First-principles data

When the gas-phase dissociative electron attachment e⁻ + Co(acac)(CO) → Co(CO) + acac⁻ (acac: acetylacetonato) is calculated with B2GP-PLYP-D3(BJ)//ωB97X-D3(BJ) (remark: not checked against measurements), the thermochemical threshold E$_{th}$(0 K) is 2.13 eV.
We ran r²SCAN molecular dynamics on a recoiling N atom in BN in F-43m (bonded to 4 B, 184-atom cell at 0 K, kicked about 3° off [110], 33° from pointing at a bonded neighbour, on a line that passes 0.1 Å from the N atom 2.5 Å ahead, one trajectory after a recoil of 29.7 eV) and found that its PE at 2.78 fs, referenced to the perfect lattice is 6.34 eV, its PE at 3.93 fs, referenced to the perfect lattice is 10.89 eV, its PE at 5.16 fs, referenced to the perfect lattice is 12.93 eV, its PE at 8.14 fs, referenced to the perfect lattice is 15.07 eV, its PE at 11.86 fs, referenced to the perfect lattice is 21.30 eV and its PE at 17.09 fs, referenced to the perfect lattice is 23.59 eV.
We ran HSE06 on r²SCAN geometries on an O atom (bonded to 2 In and 1 Ga; 3.01 Å from the defect) at interstitial H (charge -1; as H on metal; nearest metals Ga at 1.6 Å, Zn at 2.2 Å, Zn at 2.6 Å, Ga at 3.1 Å and Ga at 3.2 Å) in amorphous multicomponent oxide with In, Ga and Zn cations in a mole ratio of 1:2:1 (remark: such values missed their lab check; a learned potential made the glass; usually not the lowest form at this charge; includes a lasting rearrangement of the glass) and found that its ¹⁷O quadrupole coupling constant (C_Q) is 5.62 MHz.
We ran CCSD(T)//ωB97X-D3(BJ) on the gas-phase dissociative electron attachment e⁻ + AlCl2(OSiMe3) → AlCl2⁻ + OSiMe3 (remark: not checked against measurements) and found that its thermochemical threshold E$_{th}$(0 K) is 3.49 eV.
We ran ωB97X-D3(BJ) on the gas-phase proton-transfer reaction SiHCl$_3$ + CH$_3$CH$_2$OH → SiHCl$_2$OCH$_2$CH$_3$ + HCl and found that its change in entropy from reactants to products at 298 K and 1 bar is -16.9 J/(mol K) and its ΣZPE(products) − ΣZPE(reactants) is -9.0 kJ/mol.
When diffusion of the Ni vacancy along the coincidence interface of NiAl(110) with N-terminated wurtzite AlN(000-1) (matched at 8:11 surface cells, rotated by 12.4°, AlN strained by 3.7% and -2.7%) is calculated with GGA-PBEsol (remark: the same calculation in r2SCAN missed its lab check; an idealized interface), the barrier height for diffusive migration along [001] is 2.31 eV, the barrier height for diffusive migration along [1-10] is 2.29 eV, the excess migration barrier over bulk for the easiest direction is -0.35 eV and the migration barrier in the easiest direction minus the bulk's, plus the segregation energy is -1.39 eV.
When an O atom (bonded to 1 In and 3 Zn; 3.55 Å from the defect) at an O vacancy (charge +2; the missing O was bonded to 1 In and 3 Zn; nearest metals Zn at 2.1 Å, Zn at 2.1 Å, In at 2.5 Å, Zn at 2.8 Å and In at 3.3 Å) in amorphous indium zinc oxide with an atomic In:Zn ratio of 1:3 is calculated with HSE06 on r²SCAN geometries (remark: such values missed their lab check; a learned potential made the glass), the ¹⁷O quadrupole coupling constant (C_Q) is -1.18 MHz.
We ran rev-vdW-DF2 on the elementary step CH$_3$NCH$_2$* + * → CH$_3$NCH* + H* on Pt(111) (remark: not checked against measurements) and found that its reaction energy at infinite separation of the adsorbed species is -0.29 eV.
We ran r²SCAN+rVV10 on the reaction Si-H* + SiH2(NEt2)2 → Si-SiH2(NEt2)* + HNEt2 (ligand exchange on a hydrogen-ended surface) on H:Si$_{0.5}$Ge$_{0.5}$(100)-2×1 (two H per dimer, one on each atom) (1.22 nm² cell) (remark: not checked against measurements; one random arrangement of the alloy) and found that its pre-reaction adsorption energy, negative when bound is -0.62 eV and its energy change on going from the separated reactants to the separated products is 0.06 eV.
We ran LAK on r²SCAN geometries on an O atom (bonded to 2 In and 3 Zn; to 2 In and 2 Zn without the defect; 3.61 Å from the defect) at an O vacancy holding two H (charge 0; as two H on metals; the missing O was bonded to 1 In and 3 Zn; nearest metals Zn at 1.9 Å, Zn at 2.0 Å, In at 2.1 Å, Zn at 2.7 Å and Zn at 2.9 Å) in amorphous indium zinc oxide with an atomic In:Zn ratio of 1:2 (remark: such values missed their lab check; a learned potential made the glass) and found that its ¹⁷O quadrupole coupling constant (C_Q) is -1.98 MHz.
When a shorted MIM structure with VN(001) plates and a (001)-oriented P4mm PbTiO$_3$ insulator (16 cation planes thick, ending in TiO2 below and PbO above, rock-salt VN strained to fit the film, abrupt single-domain model, polarized away from the top interface, planes counted from the interface that the polarization points away from) is calculated with r²SCAN+rVV10 (remark: not checked against measurements; the electrode is strained by up to 5.3%), the DOS(E$_F$) of cation plane 7 is 0.0039 per eV per cation, the DOS(E$_F$) of cation plane 8 is 0.35 per eV per cation, the DOS(E$_F$) of cation plane 9 is 0.0044 per eV per cation, the DOS(E$_F$) of cation plane 10 is 0.42 per eV per cation, the DOS(E$_F$) of cation plane 11 is 0.0055 per eV per cation and the DOS(E$_F$) of cation plane 12 is 0.55 per eV per cation.
We ran r²SCAN on an O atom (bonded to 1 Ga and 2 Zn; 3.90 Å from the defect) at interstitial H (charge -1; as H on metal; nearest metals Ga at 1.6 Å, Zn at 2.1 Å, Ga at 2.9 Å, Zn at 3.0 Å and Zn at 3.3 Å) in amorphous gallium zinc oxide with an atomic Ga:Zn ratio of 1:1 (remark: not checked against measurements; a learned potential made the glass; usually not the lowest form at this charge; without the cell's charged background, about 0.2 eV higher per unit of positive charge; with the core hole its sign may differ) and found that its initial-state oxygen 1s core-electron binding energy minus its mean value in the film without defects is -0.39 eV and its defect-induced initial-state shift in the O 1s binding energy of the same atom is -0.26 eV.
We ran r²SCAN+rVV10 on the band of the antisymmetric N-H stretch of NH2 bonded to Si (one mode per cell) at the reacting site after the step N-H* + HfBr4 → N-HfBr3* + HBr on β-phase Si$_3$N$_4$ (0001) surface with areal densities of 6.0 NH$_2$/nm² and 6.0 NH/nm² (1.5 nm² cell) (remark: such values missed their lab check in r2SCAN+rVV10; the product may have lower forms) and found that its harm. freq. is 3588 cm-1, its anharmonic frequency (Morse estimate) is 3430 cm-1 and its harmonic frequency ω of the deuterated analog (D for H) is 2644 cm-1.
We ran CCSD(T)//ωB97X-D3(BJ) on the gas-phase ion-pair formation e⁻ + SiCpF3 → SiCpF2⁺ (rearranged) + F⁻ + e⁻ (remark: not checked against measurements) and found that its thermochemical threshold E$_{th}$(0 K) is 10.39 eV.
We ran r²SCAN-D4//ωB97X-D3(BJ) on the gas-phase protolysis Al(C2H5)3 + HBr → Al(C2H5)2Br + C2H6 (remark: the same calculation in ωB97M-V missed its lab check on activation energies) and found that its enthalpy of the singlet transition state relative to the separated reactants at 298 K is -26.4 kJ/mol.
We ran a collision-limit estimate on CCSD(T)//PBE0-D3(BJ) on the gas-phase reaction TaCl4(OAc) → TaCl4 + OAc (remark: not checked against measurements; the program warned about an electronic state) and found that its upper-bound log10 k(p→∞) at 200 °C, with k in s⁻¹ is -27.0, its upper-bound log10 k(p→∞) at 300 °C, with k in s⁻¹ is -18.8 and its upper-bound log10 k(p→∞) at 400 °C, with k in s⁻¹ is -13.1.
We ran optB88-vdW//rev-vdW-DF2 on the reaction MoCl* → Mo* + Cl* on Si-terminated Mo3Si(110) precovered with 5.9 Si per nm² (1.35 nm² cell) (remark: the same calculation in rev-vdW-DF2 missed its lab check on clean surfaces' barriers; the surface itself rearranges; the products may have a lower form, or attract; the top lies below the separated reactants or products) and found that its reverse reaction barrier with respect to separately adsorbed products is -0.04 eV.
We ran r²SCAN on an extra Y atom in organosilicate glass (SiCOH) with CH2 as a quarter of its bridges (charge +1, mean over cells' lowest sites) (remark: this method missed its lab check; the glass is a bond-switching model) and found that its NN distance around Y is 1.98 Å.
When a 6-atom Zn cluster on θ-TaN(0001) with a full layer of NH in the sites of the next N (lowest form found, unreacted with the surface) is calculated with r²SCAN+rVV10 (remark: this method missed its lab check; the program warned about an electronic state; the slab's magnetism may be an artefact; an idealized termination), the energy gain per atom on clustering of isolated adatoms (positive if clustering is favorable) is 0.60 eV, the per-atom energy with the bulk metal as zero is 0.88 eV and the average energy per atom needed to remove all atoms of the cluster from the surface to vacuum as free atoms is 0.80 eV.
We ran rev-vdW-DF2 on the reaction MoCp(CO)2(NO)* → Mo(cyclo[CCHCHCHCH])(CO)2(NO)* + H* on Mo(321) precovered with 1.8 (Cp) per nm² (1.67 nm² cell) (remark: this method missed its lab check on clean surfaces' barriers; an adsorbed state may be short-lived) and found that its forward activation barrier from the adsorbed reactant is 0.91 eV.
We ran GGA-PBEsol on a 3-atom Nb cluster on bare AlN(10-10) (unreacted with the surface) (remark: the same calculation in r2SCAN+rVV10 missed its lab check; the flat form isn't level) and found that its energy of the non-flat (heaped or upright) geometry referenced to the flat-lying geometry is 1.64 eV.
We ran GGA-PBEsol on randomly distributed Mo_Al substitutional defects in tetragonal CuAl$_2$ (copper dialuminide) in I4/mcm (11.9 per 100 lattice sites, or 18% of the Al sites) (remark: a cell changed shape, which a film might not allow) and found that its minimum interatomic distance r$_{min}$ for Mo-Mo pairs is 2.27 Å, its d$_{min}$(Mo–Cu) is 2.53 Å, its d$_{min}$(Mo–Al) is 2.50 Å, its minimum interatomic distance r$_{min}$ for Cu-Cu pairs is 2.32 Å, its d$_{min}$(Cu–Al) is 2.36 Å and its minimum interatomic distance r$_{min}$ for Al-Al pairs is 2.56 Å.
When gaseous Ga(Me-amd) (name: (N,N'-dimethylacetamidinato)gallium) is calculated with binary-encounter-Bethe (BEB) theory on G0W0 levels//ωB97X-D3(BJ) (remark: this method missed its lab check), the total electron ionization (EI) cross-section maximum is 19.5 Å².
We ran DD-PBE0 on r²SCAN geometries on an excess Y atom in non-crystalline In$_2$O$_3$ (charge +3, Fermi level at mid-gap, mean over cells' lowest sites) (remark: not checked against measurements; a learned potential made the glass) and found that its solution energy with a gas-phase Y atom as reference is -13.39 eV.